With DFT (r2SCAN), we obtain for PtNi2Cr in I-4m2 a net magnetic moment μ of 0.0 Bohr magnetons per atom.